GaAlSb2 in I-42d was studied in PBEsol, where its volume equals 28.9 Å³/atom.

Within WC, Sb4SeTe5(100) in Imm2 (8.7 Å film) (remark: doubtful: it includes the strain energy of another functional's geometry) is found to have a surface energy of 0.33 J/m2.

Lu2O2Se(11-20) in P-3m1 (7.4 Å film) was studied in TM, where its electron affinity equals 2.65 eV.

A neutral Au vacancy (4-fold site) in LaAu2Ge2 in P4/nmm (30-atom cell) was studied in r2SCAN, where its density of states within about 0.4 eV of the Fermi level equals 0.374 states/eV per atom.

Substitutional Zr on the Ti site in NiAs-type TiSe in P6_3/mmc (1 in 18) was studied in HSE06, where its substitution energy equals -0.29 eV.

Substitutional O on the F site (6-fold site) in TiRbCs2F6 in I4/m (1 in 18) was studied in r2SCAN (remark: doubtful: the run may have ended in a false, metastable or unconverged electronic or spin state), where its substitution energy equals 0.26 eV.

Within PBEsol, the (010) surface of GaAl4As2Sb3 in Cm (4.2 Å film) is found to have a theoretical smallest direct gap of 1.477 eV.

Within HSE06, substitutional Au on the Rh site (site 1 of 3) in CuRh4Sr2Sb3 in C222 (1 in 12) (remark: doubtful: it includes the strain energy of another functional's geometry) is found to have a substitution energy of 1.32 eV.

Within vdW-DF-cx, In6AsSb5(010) in Amm2 (8.9 Å film) (remark: doubtful: it includes the strain energy of another functional's geometry) is found to have a surface energy of 0.59 J/m2.

GaIn5Se6 in Cm was studied in SCAN0, where its theoretical band gap equals 2.00 eV.

Within HSE06, substitutional Cl on the O site in RhMnAsO in P4/nmm (1 in 8) is found to have a density of states within about 0.4 eV of the Fermi level of 0.102 states/eV per atom, a spin polarisation near the Fermi level of 0.41 %, a net spin moment of the cell of 0.202 μB and a largest spin moment on one atom of 4.197 μB.

A neutral Co vacancy in CoAl3 in P-3m1 (36-atom cell, Al-rich) was studied in HSE06 (remark: doubtful: it includes the strain energy of another functional's geometry), where its defect formation energy equals 0.46 eV.

Substitutional P on the B site in Ir4LaB4 in P4_2/n (1 in 16) was studied in HSE06, where its substitution energy equals 0.46 eV.

Sc substituting for Ca in Ca2Zn7Al in P-4m2 (1 in 8) was studied in HSE06, where its density of states within about 0.4 eV of the Fermi level equals 0.369 states/eV per atom.

Within r2SCAN, substitutional Si on the C site in In2V4CN in P-3m1 (1 in 4) is found to have a density of states within about 0.4 eV of the Fermi level of 0.733 states/eV per atom.

Within r2SCAN+D3(BJ), AgSbSe3 in C2/m (remark: doubtful: it includes the strain energy of another functional's geometry) is found to have an energy of formation of -0.13 eV/atom.